{"compound": "NbP", "space_group": "I4_1md", "system": "free-standing 1.71 nm diameter [100] nanowire, 48 atoms per repeat, as Nb24P24", "method": "PBEsol on rescaled r²SCAN geometries", "remark": "another spin state competes", "Fermi-level DOS per atom [states/(eV atom)]": 0.628}
{"compound": "Re", "space_group": "P6_3/mmc", "system": "in tension along [0001], other stresses relaxed", "method": "r2SCAN", "remark": "in r2SCAN the structure is unstable, or nearly so, even before it's strained", "lateral strain ε_lat parallel to [2-1-10] at 15% axial extension [%]": -2.6, "lateral strain ε_lat parallel to [2-1-10] at 17.5% axial extension [%]": -2.9, "lateral strain ε_lat parallel to [2-1-10] at 20% axial extension [%]": -3.2, "lateral strain ε_lat parallel to [2-1-10] at 22.5% axial extension [%]": -3.5, "lateral strain ε_lat parallel to [2-1-10] at 25% axial extension [%]": -3.8}
{"compound": "SiO2(101) surface (α-cristobalite) bearing 4.9 OH/nm² as single silanols", "system": "reaction Co(CO)3(NO) → Co(CO)2(NO)* + CO (neutral ligand's displacement), 1.63 nm² cell", "method": "HSE06-D3(BJ)//r²SCAN+rVV10", "remark": "not checked against measurements; its electronic state is in doubt", "Ea from the adsorbed state [eV]": 1.19, "transition-state energy relative to the separated reactants [eV]": 0.68, "activation energy of the reverse reaction starting from the adsorbed products [eV]": 0.28, "overall energy barrier including desorption (largest rise from any state to a later one) [eV]": 1.19}
{"compound": "the aqueous cleavage of the Si-N bond of Si(OH)3-NHSi(OH)3 (a cluster model of silicon nitride) by HO2⁻ (keeping its O-O bond)", "system": "3 further explicit waters, etchant at 1 mol/L, associative path", "method": "PBE0-D3(BJ)/SMD//B3LYP-D4", "remark": "this method missed its lab check", "free energy of the product complex with respect to the isolated reactants at 25 °C [kJ mol⁻¹]": -47.4}
{"compound": "SiO2 on Si(001)", "system": "Si atom (bonded to 3 O at 1.60 to 1.62 Å and 1 Br at 2.20 Å; bonded to the added Br; 3.2 Å into the amorphous SiO2 from the interface) at a Si dangling bond (backed by three O) with added Br (charge 0; 2.9 Å into the amorphous SiO2 from the interface) in a stack", "method": "HSE06 ΔSCF", "remark": "atoms' shifts narrowly missed their lab check; one small model of the interface; the frozen core made Si's shifts 12% too large in test molecules; includes this model's interface dipole", "Si 2p binding energy shift with respect to the average in the interior of defect-free silicon [eV]": 4.07}
{"compound": "gaseous Ni(OH)(hfac)", "system": "name: (hexafluoroacetylacetonato)(hydroxo)nickel", "method": "G0W0@ωB97X-D3(BJ)//ωB97X-D3(BJ)", "remark": "not checked against measurements", "BE of occupied level 1 (levels counted from the highest, degeneracies grouped) [eV]": 10.3, "BE of occupied level 2 (levels counted from the highest, degeneracies grouped) [eV]": 10.4, "BE of occupied level 3 (levels counted from the highest, degeneracies grouped) [eV]": 10.6, "BE of occupied level 4 (levels counted from the highest, degeneracies grouped) [eV]": 11.3, "BE of occupied level 5 (levels counted from the highest, degeneracies grouped) [eV]": 11.4, "BE of occupied level 6 (levels counted from the highest, degeneracies grouped) [eV]": 11.4}
{"compound": "freestanding (110)-oriented rutile TiO2 (P42/mnm) film 6 cation layers thick", "system": "2×1 cell, bare, doped with 1 Sr for Ti and 1 O vacancy per 38 Å² cell, dopants in the outermost cation layer", "method": "LDA on r²SCAN+rVV10 geometries", "remark": "the same calculation in r2SCAN+rVV10 missed its lab check", "E_seg relative to the middle of the film (negative means favorable) [eV per Sr]": -1.677}
{"compound": "V2AlC", "space_group": "P6_3/mmc", "system": "tungsten diffusing by the vacancy mechanism, on Al's site, paired with a vacancy of Al", "method": "PBEsol on r²SCAN geometries", "remark": "not checked against measurements; activation energies built on it missed their lab check", "migration energy in the (001) plane [eV]": 1.37, "energy of the highest solute–vacancy exchange transition state above the lowest-energy solute–vacancy pair [eV]": 1.37}
{"compound": "Mo adatom on the Si-terminated (101) surface of C11b MoSi2", "system": "ideal cut, lowest-energy termination", "method": "PBEsol", "remark": "not checked against measurements; this ideal face wouldn't be stable in equilibrium; may not be converged with the cell's size", "ΔEf^eff vs. stoichiometric bulk at 300 °C [eV]": 2.05}
{"compound": "amorphous GeO2", "system": "reaction Ge-O + HBr → Ge-Br + H-O of one molecule with one Ge-O bond, at one 1.75 Å bond picked for a low transition state, with the attacked Ge bonded to 4 O, and the leaving O to 2 Ge at an angle of 127° to the bond", "method": "PBE0-D3(BJ) on r²SCAN+rVV10 geometries", "remark": "the same calculation in r2SCAN+rVV10 missed its lab check on reaction energies; a learned potential made the glass", "E(product) − E(empty glass) − E(free molecule) [eV]": -0.84}
{"compound": "HfZrO4", "space_group": "Pc", "system": "Ge_Hf, net spin 0 μB at charge 0 and 1 μB at charge -1", "method": "r2SCAN", "remark": "one charge is never the lowest (negative U); one vibration describes it poorly; the host also self-traps holes; such values missed their lab check", "photoluminescence linewidth at 0 K for recombination of a valence-band hole with the defect in charge state -1 [eV]": 0.46}
{"compound": "atomic Br adsorbed on Mo(321) precovered with 7.2 Br per nm²", "system": "1.11 nm² cell", "method": "RPBE//rev-vdW-DF2", "remark": "the same calculation in rev-vdW-DF2 missed its lab check on clean surfaces", "ΔE_ads (negative for stable adsorption) [eV]": -2.51, "adsorption energy penalty vs. the clean surface (positive = weaker binding) [eV]": 1.29}
{"compound": "MeOH adsorbed on bare WC(0001), ending in W", "system": "coverage 1.14 per nm², intact", "method": "vdW-DF2", "remark": "the same calculation in r2SCAN+rVV10 missed its lab check", "binding energy to the surface (negative if bound) [eV]": -0.71}
{"compound": "(Zn, W)-codoped w-GaN with Zn on 12.5% and W on 4.17% of cation sites", "system": "stress-free, one quasi-random Ga40Zn6W2N48 cell", "method": "HSE06 on r²SCAN+rVV10 geometries", "remark": "this method missed its lab check", "calculated energy gap (counting any defect levels) [eV]": 2.02}
{"compound": "ligand-exchange pathway from ZrCl4 + GeH4 to ZrHCl3 + GeH3Cl in the gas phase", "method": "PBE0-D3(BJ)//ωB97X-D3(BJ)", "remark": "not checked against measurements", "enthalpy change from reactants to products at 298 K [kJ mol⁻¹]": 134.8}
{"compound": "rutile TiO2", "space_group": "P42/mnm", "system": "Fe on Ti's site, net spin 4 μB at charge 0 and 5 μB at charge -1", "method": "HSE06", "remark": "depends on the cell's size; such energies were too low in their lab check", "vertical emission energy for radiative capture of an electron by the defect in charge state 0 [eV]": 1.45}
{"compound": "MgO(111), fluorinated (13.1 μ-F per nm²), with 4.4 HF adsorbed per nm²", "system": "removal of one surface atom as H2O(g), 0.92 nm² cell", "method": "RPBE//r²SCAN+rVV10", "remark": "not checked against measurements; a rebuilt layer, which a real surface needn't reach; an upper bound", "energy cost of removal at the easiest site found, with any ligands abstracted from the surface [eV]": 2.11}
{"compound": "amorphous In-Ga oxide (In:Ga = 2:1)", "system": "In atom (bonded to 6 O at 2.13 to 2.34 Å), defect-free, quenched sample 5", "method": "HSE06 on r²SCAN geometries", "remark": "such values missed their lab check, which had only other elements; a learned potential made the glass", "¹¹⁵In nuclear quadrupole coupling constant (C_Q) [MHz]": 151}
{"compound": "CuAu-type InGaAs2", "system": "Ag_Ga, net spin 1 μB at charge -1 and 0 μB at charge -2", "method": "DD-r²SCAN", "remark": "such values missed their lab check", "photoluminescence linewidth at 0 K for recombination of a valence-band hole with the defect in charge state -2 [eV]": 0.08}
{"compound": "amorphous oxide with a metal composition of In:Ga:Zn = 3:1:1", "system": "In atom (with a share of the trapped electrons; neighbours O at 2.09, 2.14 and 2.15 Å; nearest metal In at 2.89 Å; 2.1 Å from the defect) at an O vacancy holding one H (charge -1; as H on metal; the missing O was bonded to 4 In; nearest metals In at 2.1 Å, In at 2.1 Å, In at 2.5 Å, In at 2.6 Å and In at 2.8 Å)", "method": "LAK on r²SCAN geometries", "remark": "such values missed their lab check, which had only other elements; a learned potential made the glass; it may ionize in a larger cell; metals trap two of the electrons, and in HSE06 such forms are almost never as stable as charge +1; the sign means little, as η is near 1", "¹¹⁵In nuclear quadrupole coupling constant (C_Q) [MHz]": -322, "ηQ": 0.93}
{"compound": "Ga(C2H4)(C2H5)2 + CH4 abstraction channel of the gas-phase Ga(C2H5)3 + CH3 reaction", "method": "transition-state theory with Eckart tunneling on PW6B95-D3(BJ)//ωB97X-D3(BJ)", "log₁₀ of the rate coefficient in cm³ molecule⁻¹ s⁻¹ at 100 °C in the high-pressure limit": -17.3, "log₁₀ of the rate coefficient in cm³ molecule⁻¹ s⁻¹ at 200 °C in the high-pressure limit": -16.5, "log₁₀ of the rate coefficient in cm³ molecule⁻¹ s⁻¹ at 300 °C in the high-pressure limit": -15.9, "log₁₀ of the rate coefficient in cm³ molecule⁻¹ s⁻¹ at 400 °C in the high-pressure limit": -15.5}
{"compound": "cubic AlP", "system": "Ta_Al, charge +2, no free-carrier scattering, 1e20 defects/cm³", "method": "r²SCAN + T-matrix and Boltzmann transport", "remark": "this method missed its lab check on dopants that give free carriers; the defect's scattering is probably a little low", "phonon thermal conductivity degradation (T = 300 K) [%]": 69, "defect contribution to the thermal resistivity at 300 K [m K/kW]": 21}
{"compound": "o-HfO2", "space_group": "Pca2_1", "system": "La_Hf-Ta_Hf complex, charge -3, spin 1/2, about C1 symmetry, nucleus: Hf with 7 O at 2.07 to 2.50 Å, 3.05 Å from the atom with the most spin", "method": "PBEsol on HSE06 geometries", "remark": "hardly checked against measurements for such a metal; the electron may be partly the host's own; the isotropic part lacks core polarization", "¹⁷⁷Hf Fermi contact hyperfine interaction [MHz]": 36.8, "axial part (A∥ − A_iso)/2 of the ¹⁷⁷Hf hyperfine tensor [MHz]": 4.83}
{"compound": "H adatom on Ni-precovered, Si-terminated NiSi2(111) (15.6 Ni/nm²)", "system": "1.15 nm² cell", "method": "rev-vdW-DF2", "remark": "this method missed its lab check on clean surfaces", "formation energy relative to H2(g) [eV]": 0.03, "adsorption energy penalty vs. the clean surface (positive = weaker binding) [eV]": 0.31}
{"compound": "single Co atom adsorbed on the Rh(111) surface at a biaxial tensile strain of 1.5%", "method": "transition-state theory on RPBE with PBEsol's prefactor", "remark": "not checked against measurements", "k_hop per path along the easiest direction (T = 25 °C) [s⁻¹]": 2.6e+09, "k_hop per path along the easiest direction (T = 100 °C) [s⁻¹]": 1.1e+10, "k_hop per path along the easiest direction (T = 250 °C) [s⁻¹]": 5.7e+10, "k_hop per path along the easiest direction (T = 400 °C) [s⁻¹]": 1.4e+11}
{"compound": "capacitor stack at 0 V (film: wurtzite Al0.75Y0.25N (0001), both electrodes: Zr-terminated ZrB2 (0001))", "system": "8 cation planes thick, ordered alloy with zigzag chains of the rarer cation, AlB2-type ZrB2 strained to fit the film, abrupt single-domain model", "method": "LDA on r²SCAN+rVV10 geometries", "remark": "the same calculation in r2SCAN+rVV10 missed its lab check; the electrode is strained by up to 5.6%; carriers spilled into the film in r2SCAN+rVV10, so barriers and fields reflect a pinned band edge, not the interface; includes any change in the interface's bonding", "change in electron barrier height on polarisation reversal (pointing away from the electrode minus towards it) [eV]": -1.94}
{"compound": "amorphous In-Ga mixed oxide with a molar In-to-Ga ratio of 3:1", "system": "Ga atom (neighbours O at 1.82, 1.86 and 1.87 Å; H at 1.55 Å; nearest metal Ga at 3.03 Å; 1.55 Å from the defect) at an O vacancy holding two H (charge 0; as two H on metals; the missing O was bonded to 2 In and 2 Ga; nearest metals Ga at 1.8 Å, In at 2.3 Å, Ga at 2.5 Å, In at 2.6 Å and Ga at 3.5 Å)", "method": "r2SCAN", "remark": "such values missed their lab check; a learned potential made the glass; the sign means little, as η is near 1", "⁷¹Ga quadrupole coupling C_Q (eQV_zz/h) [MHz]": 20.0, "ηQ": 0.93}
{"compound": "NbN", "space_group": "P-6m2", "system": "Ag migration by the vacancy mechanism, on N's site, paired with a vacancy of N", "method": "RPBE on r²SCAN geometries", "remark": "not checked against measurements; the host rearranges differently round the pair and the lone vacancy", "solute–vacancy binding energy (positive = attractive) [eV]": 0.79}
{"compound": "4H-SiC(0001):H (1 H per top Si)", "system": "etch step (*C)3Si• + CF4(g) → (*C)3SiF + CF3(g) (the dangling bond taking F from CF4), 0.98 nm² cell", "method": "transition-state theory on HSE06-D3(BJ)//r²SCAN+rVV10 with a ωB97M-V cluster correction", "remark": "r2SCAN+rVV10 missed its lab check on barriers; on the hexagonally stacked one of this polytype's two terraces; semilocal DFT tends to lower or remove radicals' barriers", "decadic logarithm of the barrier-crossing frequency per vacant site in s⁻¹ from the gas at 1 Torr and 25 °C": -17.5, "decadic logarithm of the barrier-crossing frequency per vacant site in s⁻¹ from the gas at 1 Torr and 250 °C": -8.5, "decadic logarithm of the barrier-crossing frequency per vacant site in s⁻¹ from the gas at 1 Torr and 600 °C": -3.5, "log10(k/s⁻¹) for barrier crossing from the adsorbed state at 25 °C": -9.1}
{"compound": "aqueous cleavage of the Si-Si bond of SiF3-SiH2BH3⁻ (a cluster model of boron-doped silicon) by F⁻", "system": "3 further explicit waters, etchant at 1 mol/L, associative path", "method": "ωB97M-V/C-PCM//B3LYP-D4", "remark": "this method missed its lab check; no saddle was found, so a constrained structure stands in for it; in ωB97M-V/SMD it lies below a neighboring minimum, so is no barrier from that side; continuum solvation is poor at so high a charge", "relative Gibbs energy of TS1 (Si-F formation, 25 °C, separated reactants taken as zero) [kJ mol⁻¹]": 47.1}
{"compound": "complex of the products Zr(N(CH3)2)Cl3 and Al(N(CH3)2)2Cl formed in the gas-phase ligand exchange of ZrCl4 with Al(N(CH3)2)3", "system": "singlet", "method": "PW6B95-D3(BJ)//ωB97X-D3(BJ)", "remark": "not checked against measurements", "enthalpy relative to the separated reactants at 298 K [kJ mol⁻¹]": -194.5}
{"compound": "iridium cluster (2 atoms) on α-phase Al2O3(0001) (fluorinated, 15.3 μ-F per nm²)", "system": "unreacted with the surface", "method": "rev-vdW-DF2", "remark": "the same calculation in r2SCAN+rVV10 missed its lab check", "heaped or upright minus flat-lying energy difference [eV]": -0.10}